Simulation summary

Calculations on orthorhombic Rb₄RaU₃O₁₂ (Fmm2) (no spin) with r2SCAN+rVV10 yield a modulus of elasticity in shear of 23.3 GPa and a Young modulus of 62.8 GPa. Calculations on trigonal Ti₃B₈P₆ (P-3m1) with PBE yield a modulus of elasticity in shear of 102 GPa and a Young modulus of 256 GPa. Calculations on NbGeSb (P4/nmm) with r2SCAN yield a modulus of elasticity in shear of 92 GPa and a Young modulus of 223 GPa. With r2SCAN, we obtain for hexagonal EuB₂ (P6/mmm) a modulus of elasticity in shear of 88 GPa and a Young modulus of 213 GPa. With r2SCAN, we obtain for La6Pt3Cd2As7 (R3m) a modulus of elasticity in shear of 40 GPa and a Young modulus of 103 GPa. Calculations on tetragonal Zr₄NiPt (I422) with r2SCAN yield a modulus of elasticity in shear of 19 GPa and a Young modulus of 54 GPa. With r2SCAN+rVV10, we obtain for monoclinic LiBO₂ (P2/c) a modulus of elasticity in shear of 35 GPa and a Young modulus of 88 GPa. Calculations on monoclinic CsAgPdTe₂ (P2/m) with r2SCAN yield a modulus of elasticity in shear of 12 GPa and a Young modulus of 31 GPa. With r2SCAN, we obtain for tetragonal NaAlSe₂ (I-42d) a modulus of elasticity in shear of 11 GPa and a Young modulus of 29 GPa. With r2SCAN, we obtain for hexagonal BaHgO₂ (P6₃/mmc) a modulus of elasticity in shear of 13 GPa and a Young modulus of 35 GPa. Calculations on hexagonal WCoP₂ (P6₃/mmc) with r2SCAN yield a modulus of elasticity in shear of 136.2 GPa and a Young modulus of 341 GPa. Calculations on triclinic PbSnMo₂S₆ (P1) with r2SCAN+rVV10 yield a modulus of elasticity in shear of 19 GPa and a Young modulus of 49 GPa. Calculations on rhombohedral Hf₂Ta₂N₃ (R-3m) (no spin) with r2SCAN yield a modulus of elasticity in shear of 133 GPa and a Young modulus of 346 GPa. With r2SCAN, we obtain for hexagonal LiRh₆Si₄ (P-6m2) a modulus of elasticity in shear of 79 GPa and a Young modulus of 209 GPa. Calculations on tetragonal Nb₂CoB₂H (P4/mbm) (no spin) with r2SCAN yield a modulus of elasticity in shear of 143 GPa and a Young modulus of 365 GPa. With r2SCAN, we obtain for HT-TiPtGe (Pnma) a modulus of elasticity in shear of 80.4 GPa and a Young modulus of 211 GPa. With PBE, we obtain for cubic Laves phase ZrIr₂ a modulus of elasticity in shear of 125.1 GPa and a Young modulus of 321 GPa. Calculations on monoclinic Mn₂O₃(OH) (P2₁/m) with r2SCAN+U yield a modulus of elasticity in shear of 97 GPa and a Young modulus of 238 GPa. With PBE, we obtain for VWMn2 (Fm-3m) a modulus of elasticity in shear of 109 GPa and a Young modulus of 287 GPa. Calculations on HfNi2ZnAl4 (I4/mmm) with r2SCAN yield a modulus of elasticity in shear of 87 GPa and a Young modulus of 214 GPa. With r2SCAN, we obtain for TiFeCoGe (P4/nmm) (no spin) a modulus of elasticity in shear of 97 GPa and a Young modulus of 255 GPa. With r2SCAN, we obtain for orthorhombic ScCoSi₃ (Cmmm) a modulus of elasticity in shear of 79 GPa and a Young modulus of 199 GPa. With r2SCAN, we obtain for orthorhombic LaGdC₄ (Cmmm) a modulus of elasticity in shear of 39 GPa and a Young modulus of 105 GPa. Calculations on TiCl2F2 (C2/m) with r2SCAN+rVV10 yield a modulus of elasticity in shear of 14 GPa and a Young modulus of 34 GPa. Calculations on cubic LaIrSi (P2₁3) with PBE yield a modulus of elasticity in shear of 19.2 GPa and a Young modulus of 54 GPa. With r2SCAN, we obtain for hexagonal ZrPdGe (P-62m) a modulus of elasticity in shear of 68.2 GPa and a Young modulus of 179 GPa. Calculations on orthorhombic HfCrGe (Pnma) with PBE yield a modulus of elasticity in shear of 75 GPa and a Young modulus of 187 GPa. With r2SCAN, we obtain for Ir2GeSi (P21/m) a modulus of elasticity in shear of 72 GPa and a Young modulus of 193 GPa. With PBE, we obtain for trigonal TbPd₃In₂ (P-3m1) a modulus of elasticity in shear of 27.3 GPa and a Young modulus of 75 GPa. With r2SCAN, we obtain for trigonal Ta₄CAs₂N (P-3m1) a modulus of elasticity in shear of 100 GPa and a Young modulus of 261 GPa. With r2SCAN, we obtain for cubic Gd₃GaN (Pm-3m) a modulus of elasticity in shear of 61 GPa and a Young modulus of 148 GPa. With PBE, we obtain for LaIr3 (R-3m) a modulus of elasticity in shear of 42 GPa and a Young modulus of 117 GPa.